Calculated properties

formula, space group, functional, average volume per atom [Å^3/atom]
K3LiNp2S6, C2/m, r²SCAN+rVV10, 25.4
EuMgZnAs2, P3m1, r2SCAN, 22.9
VIrGa, P-62m, r2SCAN, 14.1
HfPdZn, P-62m, r2SCAN, 16.9